Computed values

Formula; Symmetry; System; Functional; Remark; Result
Bi₆SbAs₃Se₄; P1; -; DFT (LDA); doubtful: it includes the strain energy of another functional's geometry; mixing enthalpy with respect to C2/m Bi₃Sb₂Se₂ and C2/m Bi₃As₂Se₂ 4.102 meV/atom
SnCd₄S₃Te₂; Cm; -; DFT (LDA); -; N(E) within ~0.4 eV of EF 0.201 states/eV per atom
Tl₃RbI₄; Cmmm; neutral H at an interstitial site (Hᵢ), 32-atom cell; DFT (r2SCAN); -; "net spin magnetic moment per cell 1 μ_B; largest single-site spin moment (m_max) 0.273 μ_B"
ZrRb₂Cl₄Br₂; I4/m; -; HSE12; doubtful; me* 2.19 m₀